Calculations on an O atom (bonded to 1 In and 2 Ga; 3.93 Å from the defect) at interstitial H (charge -1; as a hydroxyl; nearest metals Ga at 2.4 Å, In at 2.5 Å, Zn at 2.7 Å, In at 2.9 Å and In at 3.0 Å) in amorphous InGaZnO4 of low density (4.75 g/cm³) with HSE06 on r2SCAN geometries (remark: such values missed their lab check; a learned potential made the glass; metals trap two of the electrons, and in HSE06 such forms are almost never as stable as charge +1) yield a C_Q (e²qQ/h) of ¹⁷O of 5.61 MHz.
Calculations on an In atom (bonded to 5 O; to 6 O without the defect; 3.94 Å from the defect) at interstitial H (charge +1; as a hydroxyl; nearest metals Ga at 2.4 Å, Zn at 2.5 Å, Zn at 2.6 Å, Zn at 3.1 Å and Ga at 3.2 Å) in amorphous In-Ga-Zn oxide (In:Ga:Zn = 5:1:3) with r²SCAN (remark: not checked against measurements; a learned potential made the glass; includes a lasting rearrangement of the glass; without the cell's charged background, about 0.2 eV higher per unit of positive charge; with the core hole its sign may differ) yield an In 1s binding energy shift in the initial-state approximation, relative to the In mean in the pristine film of 0.30 eV and an initial-state In 1s core-level binding energy shift relative to the same atom in the defect-free structure of 0.15 eV.
Calculations on the gas-phase dissociative ionization e⁻ + SO2F2 → SO2F + F⁺ + 2 e⁻ with CCSD(T)//ωB97X-D3(BJ) (remark: not checked against measurements) yield a thermodynamic threshold (T = 0 K) of 21.87 eV.
Calculations on OH on bare θ-phase TaN(0001) terminating in Ta (coverage 1.12 per nm², reacted: split into O (on Ta) and H (on Ta), 1 O-H bond opened) with RPBE (remark: the same calculation in r2SCAN+rVV10 missed its lab check; the surface is metastable, as it has a lower form; other products may be lower) yield an E$_{ads}$ for reactive adsorption from the gas phase (negative if exothermic) of -6.62 eV.
Calculations on the gas-phase reaction Nb(NtBu)Et3 → Nb(NtBu)Et2 + Et with a collision-limit estimate on r2SCAN-D4//PBE0-D3(BJ) (remark: not checked against measurements) yield a log10 of an upper bound on the high-pressure rate constant in s⁻¹ at 200 °C of -8.3, a log10 of an upper bound on the high-pressure rate constant in s⁻¹ at 300 °C of -3.4 and a log10 of an upper bound on the high-pressure rate constant in s⁻¹ at 400 °C of 0.0.
Calculations on monoclinic (P21/c) ZrO2 with Y on 12.5% of the cation sites and Nb on 12.5% of the cation sites (stress-free, one quasi-random Zr24Y4Nb4O64 cell) with HSE06 on r2SCAN+rVV10 geometries (remark: not checked against measurements) yield a highest occupied level relative to that of the polar Pca2_1 phase, aligned at the anions of -0.02 eV and a conduction-band-minimum shift from the polar Pca21 phase's value, anion-aligned of -0.22 eV.
Calculations on the gas-phase reaction Al(CH3CH(CH3)O)(CH3)2 + Si(OH)(NH2)3 → Al(CH3CH(CH3)O)(OSi(NH2)3)(CH3) + CH4 (second reactant: a molecular model of a silanol on nitride; surface modeled: silicon nitride) with transition-state theory with Eckart tunneling on r2SCAN-D4//ωB97X-D3(BJ) (remark: not checked against measurements; overstated, as the saddle lies below the reactants) yield a log10 of the bimolecular rate constant in cm³/(molecule·s) at 100 °C (high-pressure limit) of -10.8, a log10 of the bimolecular rate constant in cm³/(molecule·s) at 200 °C (high-pressure limit) of -12.1, a log10 of the bimolecular rate constant in cm³/(molecule·s) at 300 °C (high-pressure limit) of -13.0 and a log10 of the bimolecular rate constant in cm³/(molecule·s) at 400 °C (high-pressure limit) of -13.6.
Calculations on the aqueous oxidation of the Si-Sn bond of Si(OH)3-SnH3 (a cluster model of SiGeSn) by HO2⁻ (3 further explicit waters, etchant at 1 mol/L, multistep oxidation) with PBE0-D3(BJ)/SMD//B3LYP-D4 (remark: this method missed its lab check; the change with temperature is unreliable) yield a log10 of the Eyring rate constant per bond (s⁻¹) at 80 °C and 1 M etchant of 6.1.
Calculations on MoO$_{2}$Br$_{2}$* + Zn* -> MoO$_{2}$Br* + ZnBr* on Mo (110) with r2SCAN+rVV10//rev-vdW-DF2 (remark: the same calculation in rev-vdW-DF2 missed its lab check; only an estimate, as no saddle converged) yield an E$_{act}$ vs. separately adsorbed reactants of 1.54 eV.
Calculations on ligand substitution in aqueous medium ([As(OH)$_{3}$] + C$_{4}$H$_{6}$O$_{6}$ ⇄ [As(C$_{4}$H$_{4}$O$_{6}$)(OH)] + 2 H$_{2}$O) (ligand, in any protonation state: L-tartrate) with LC-ωPBE-D3(BJ)/SMD//B3LYP-D4 with no outer waters (remark: not checked against measurements, and ωB97M-V/SMD's mean absolute error on binding constants is 8.1 log units) yield a decimal logarithm of the equilibrium constant K at 25 °C of 1.5.
Calculations on tetrakis(dimethylamido)hafnium adsorbed on a full inhibitor layer of pivalic acid (bound by tBuCOOH + OH* → C5H9O2* + H2O; 2.8 per nm²), less one molecule per cell, on amorphous SiO2 with 4.1 OH per nm² (1.45 nm² cell) with HSE06-D3(BJ)//r2SCAN+rVV10 (remark: not checked against measurements; one patch of a glass that a learned potential made; the slab has a lower form) yield a non-dissociative adsorption energy (negative if bound) of -1.01 eV.
With transition-state theory on HSE06-D3(BJ)//r2SCAN+rVV10, we obtain for the reaction O-H* + ZnEt2 → O-ZnEt* + C2H6 (ZnEt2 = diethylzinc) on amorphous Al$_{2}$O$_{3}$ film surface with an areal OH density of 7.2/nm² (lateral cell area 1.11 nm², under 10 Pa of gas) (remark: r2SCAN+rVV10 missed its lab check on sticking probabilities; one patch of a glass that a learned potential made; the slab has a lower form) a log10(net TOF / s⁻¹) at 150 °C, without competing reactions of 4.4, a log10(net TOF / s⁻¹) at 250 °C, without competing reactions of 4.3, a log10(net TOF / s⁻¹) at 350 °C, without competing reactions of 3.9 and a log10(net TOF / s⁻¹) at 450 °C, without competing reactions of 3.4.